Calculated properties

Ni$_{9}$Si$_{2}$Sb in #123, Co on the Ni site (site 2 of 4), 5.56% Co by mBEEF => near-Fermi-level density of states (DOS, window half-width ≈ 0.4 eV) 0.638 states/eV per atom
Ti$_{6}$VCrMn$_{8}$ in #139 by DFT-r2SCAN (remark: doubtful: the average over energy may be far from the value at the Fermi level itself, and can even change the other way) => near-Fermi-level density of states (DOS, window half-width ≈ 0.4 eV) 0.910 states/eV per atom